[LDA] chalcopyrite AgInSe2: shear modulus (VRH average) = 11.18 GPa, Young's modulus E in the Hill approximation = 31.56 GPa, stiffness matrix element C11 = 68.67 GPa, stiffness matrix element C12 = 56.12 GPa, stiffness matrix element C13 = 53.96 GPa, stiffness matrix element C33 = 67.60 GPa
[PBEsol] CuGaOTe (P4/nmm): frequency of the lowest Γ-point optical mode (negative values denote imaginary frequencies) = -26.43 cm^-1
[PBEsol] Ta2Nb3Pt (Cmmm): bulk modulus = 215 GPa
[DD-PBE0] F2Xe (I4/mmm), uniaxially strained by -1.5% along [001]: calculated band gap = 7.2 eV
[r2SCAN] copper bismuth aluminum selenide Cu2BiAlSe4 (I-42m), in the Cu2TlAlSe4 lattice: average nearest-neighbor distance ⟨dNN⟩ = 2.438 angstrom, Bi-site bond length averaged over the 4 nearest neighbours = 2.806 angstrom
[PBEsol] ordered ScTe0.75Se0.25 (Cmmm), [100] axis strained by +2.4%, remaining dimensions unchanged: DOS within ~0.2 eV of EF = 0.625 states/eV per atom, strain energy = 4.293 meV atom⁻¹, axial stress under uniaxial loading (tensile positive) = 2.643 GPa
[RPA@r2SCAN] KAsH4 (C2) (remark: doubtful: it includes the strain energy of another functional's geometry): E_form = 0.0 eV per atom
[PBEsol] Co-Al compound Co5Al4 (I4/mmm): DOS within ~0.2 eV of EF = 1.088 states/eV per atom, spin polarization near EF = -44.23 %, maximum spin magnetic moment on a single atom = 0.647 μB
[BLYP] Mn-Rh-Ag-Sn compound MnRhAgSn (F-43m): calculated band gap = 0.0 eV
[PET-OMAD-S (machine-learned potential)] RbTlAg2Te2 (P-3m1), P-3m1 order with 25% unlike pairs: average volume per atom = 31 Å³ per atom
[SevenNet-0 (machine-learned potential)] lanthanum lead titanium oxide La2PbTiO6 (R3): frequency of the lowest Γ-point optical mode (negative values denote imaginary frequencies) = 77.46 cm^-1
[DD-r2SCANH] F4Xe (I4/m), applied [001]–[110] shear of +3%: calculated lowest direct bandgap = 8.015 eV
[HSE06+D3] Al6SSe3Te2 (P3m1): calculated band gap = 1.6 eV
[HSEsol] barium magnesium fluoride Ba2MgF6 (I4/mmm): calculated band gap = 9.0 eV
[r2SCAN] barium zinc sulfide Ba3ZnS4 (R-3c): average volume per atom = 29 Å³ per atom
[r2SCAN] Sr-Au-Zn compound SrAu5Zn (I-4m2): average volume per atom = 20 Å³ per atom